First-principles data

Q: What does rVV10 give for a two-dimensional structure of 1T-NbTe2 (space group P-3m1) (2-layer slab)?
A: The work function is 4.8 eV.

Task: estimate the HSE06 result for the (001) surface of NpSi (space group Cmcm) (13.6 Å film).
Answer: work function 4.0 eV